orthorhombic Cs$_{4}$Pb$_{2}$Cl$_{4}$IBr$_{3}$ (space group Amm2, orthorhombic) by MGGAC → computed band gap 3.12 eV
orthorhombic CuSnO$_{2}$ (space group Imma, orthorhombic) by LDA (remark: not the ground state) → computed band gap 0.00 eV
tetragonal SrZn$_{4}$Sb$_{4}$ (space group I4/m, tetragonal) by HSE06 → computed band gap 0.00 eV
MgLa2GeO6 (space group R-3), -3% biaxial strain in the (0001) plane, other dimensions held by HSE06 → computed band gap 5.95 eV